| Crystal | Symmetry | Functional | Result |
|---|---|---|---|
| Al16Os7Hf6 | Fm-3m | r²SCAN | volume 15.9 Å³ per atom |
| Ca2MgB2O6 | C2/m | r²SCAN shifted to the HSE06 gap | lowest photon energy with direct absorption coefficient α_dir ≥ 1 μm⁻¹ 7.03 eV; computed onset energy in excess of the band gap Eg 0.77 eV; lowest photon energy with direct absorption coefficient α_dir ≥ 10 μm⁻¹ 7.87 eV; direct-transition absorption coefficient α(589 nm) 0.00 per μm; maximum theoretical PV efficiency for a 0.5-micrometer-thick absorber (direct absorption only) 0.0 % |
| Sc3Rh2 | P4/mmm | r²SCAN | computed band gap 0.00 eV |
| InIrZr2 | P4/mmm | r²SCAN | first-neighbor distance r(Zr–Ir) 2.84 Å; smallest indium–indium separation d_min 3.07 Å |